Computed values

a Zr₃Ti₃SiAs₂(101̄0) slab [P6̄2m] (12.0 Å slab) was studied in TASK, where its near-Fermi-level density of states (DOS, window half-width ≈ 0.2 eV) equals 0.762 states/eV per atom.
Within DFT-PBEsol, a CrZrTaC₃(010) slab [Imm2] (6.7 Å slab) is found to have a near-Fermi-level density of states (DOS, window half-width ≈ 0.2 eV) of 0.537 states/eV per atom, a near-EF spin polarization of 47.51 % and a largest on-site spin moment of 1.649 Bohr magnetons.